Ca$_{12}$Bi$_4$N$_3$S in Im-3m was studied in r2SCAN+rVV10, where its occupation n_6s per Bi atom equals 1.8, its bismuth 6s band centre (filled states only, Fermi level at zero) equals -11.75 eV, its occupation n_6p per Bi atom equals 4.9, its bismuth 6p band centre (filled states only, Fermi level at zero) equals -3.25 eV, its occupation n_2p per N atom equals 4.9 and its nitrogen 2p band centre (filled states only, Fermi level at zero) equals -3.37 eV.